[HSE] corundum (Al2O3), point defect Br_O, q = +1: distance from Br to Al (the 2 nearest Al) = 2.18 Å, stretching force constant between Br and Al (the 2 nearest Al) = 14.2 eV/Å², distance from Br to Al (the 3rd to 4th nearest Al) = 2.30 Å, stretching force constant between Br and Al (the 3rd to 4th nearest Al) = 8.5 eV/Å²
[scalar-relativistic ωB97M-V] free pair of neutral zinc and mercury atoms, lowest electronic state found, head-on collision, vs. center-of-mass energy (remark: not checked against measurements): distance of closest approach (at 1000 eV) = 0.671 Å, distance of closest approach (at 3000 eV) = 0.4952 Å
[transition-state theory on r2SCAN+rVV10] clean Co(0001), reaction Ru(EtCp)2 → C14H17Ru* + H* (by C-H scission; Ru(EtCp)2 = bis(ethylcyclopentadienyl)ruthenium) at a full inhibitor layer of acetylacetone (enol) (bound by Hacac → C5H7O2* + ½ H2; 2.7 per nm²), less one molecule per cell,, surface cell area 1.47 nm², p = 10 Pa (remark: not checked against measurements; an unconfirmed saddle; the inhibitors move aside, over an unknown barrier; with estimated vibrations): Arrhenius activation energy of the reaction from the adsorbed state (250 °C) = 0.63 eV, log10 of the prefactor of the reaction from the adsorbed state in s⁻¹ (250 °C) = 13.1, log10 of the rate constant of the reaction from the adsorbed state in s⁻¹ (250 °C) = 7.1, log10 of the reverse rate constant in s⁻¹ (250 °C) = 6.9, log10 of the reaction probability per collision (250 °C) = -2.5
[RPBE//rev-vdW-DF2] elementary step CH3N(CH3)CH2CHN(C)CH3* → CH3N(CH2)CH2CHN(C)CH3* + H* at the Al/Co-terminated (110) surface of CoAl: activation barrier from the adsorbed reactant = 0.87 eV
[ωB97M-V//ωB97X-D3(BJ)] gaseous C6H4Br (SMILES Brc1[c]cccc1) (remark: not checked against measurements): adiabatic ionization energy = 8.42 eV
[LC-ωPBE-D3(BJ)/SMD//B3LYP-D4 with no outer waters] ligand exchange [VOF2(HF)(H2O)2]⁺ + HF → [VOF2(HF)2(H2O)]⁺ + H2O in water (remark: not checked against measurements, and ωB97M-V/SMD's mean absolute error on binding constants is 8.1 log units): log10 of the equilibrium constant at 25 °C = -11.1
[HSE06 on r2SCAN geometries] amorphous Ga2O3, 72 Ga atoms, defect-free, quenched sample 4 (remark: such values missed their lab check; a learned potential made the glass): mean size of the quadrupole coupling C_Q of ⁷¹Ga (over all) = 16.6 MHz, mean size of the quadrupole coupling C_Q of ⁷¹Ga (over the 34 bonded to 4 O) = 16.6 MHz, mean size of the quadrupole coupling C_Q of ⁷¹Ga (over the 33 bonded to 5 O) = 16.7 MHz, mean size of the quadrupole coupling C_Q of ⁷¹Ga (over the 5 bonded to 6 O) = 15.7 MHz
[DD-r2SCAN] 4H-SiC, point defect Cd_Si, at the h site of Si, total magnetic moment 3 μ_B for q = +1 and 2 μ_B for q = 0: transition level above valence band (+1/0) = 0.64 eV, transition level below conduction band (+1/0) = 2.86 eV
[PBE0-D3(BJ)] gas-phase reaction GeH3(NMe2) → GeH2(NMe2) + H: Ge-H distance to the leaving ligand in the reactant = 1.542 Å, total Wiberg-Mayer bond order to the leaving ligand = 0.91, relaxed force constant of the bond that breaks = 250 N/m, Bader charge on the leaving ligand in the reactant = -0.37 e, electronic dissociation energy to unrelaxed fragments = 338 kJ/mol
[PBE0-D3(BJ)//ωB97X-D3(BJ)] vapor-phase conversion of Pt(CH3)2(CO)2 into PtH(SiH3)(CH3)2(CO)2 via SiH4 oxidative addition (remark: the same calculation in ωB97M-V missed its lab check on activation energies): activation enthalpy at 298 K (from separated reactants, singlet path) = 77.5 kJ/mol
[rev-vdW-DF2] reaction Ti(N(CH3)2)3(Cp)* → Ti(cyclo[CCHCHCHCH])(N(CH3)2)3* + H* on Si-terminated C54-TiSi2(111) (remark: this method missed its lab check; the surface itself rearranges; no saddle, as the path falls straight to the products): energy of the proposed path's top above the adsorbed reactant = 1.02 eV, energy of the proposed path's top relative to the gas-phase reactant = -0.21 eV
[r2SCAN-D4/SMD//B3LYP-D4 with no outer waters] [SnCl(H2O)3]⁺(aq) + Cl⁻(aq) ⇌ [SnCl2(H2O)2](aq) + H2O (remark: the same calculation in ωB97M-V/SMD missed its lab check; the method's mean absolute error on like measurements is 8.8 log units): log10 of the binding constant at 25 °C = 10.5